Computed values

Task: estimate the HSE06-D3(BJ)//r2SCAN+rVV10 result for the ligand transfer O* + Hacac → O-H* + acac*, which hands acac to a top Si atom (originally bonded to 4 O) on amorphous SiO₂ (1.4 free OH per nm²) (1.45 nm² cell) (remark: not checked against measurements; a higher saddle may lie on the way; a lower path may exist; one patch of a glass that a learned potential made; the barrier may be largely the molecule's release from another site; the site is in a strained three-membered ring; the surface is metastable, as it has a lower form).
Answer: intrinsic activation energy (relative to the adsorbed reactant) 1.74 eV, E_TS − E_separated reactants 0.12 eV and reverse activation barrier, E_a,rev 1.32 eV

Task: estimate the rev-vdW-DF2//r2SCAN+rVV10 result for the reaction AsH2C(CH3)3(g) → AsHC(CH3)3* + H* (dissociative adsorption) at the two atoms of one dimer (bare Si and bare Si) on Cl-terminated Si(001)-2×1 (except at the reaction site) (2.36 nm² cell) (remark: r2SCAN+rVV10 missed its lab check on barriers).
Answer: E_a (from the adsorbed state) 0.66 eV, barrier height measured from the separated reactants -1.00 eV and activation energy of the backward reaction 1.34 eV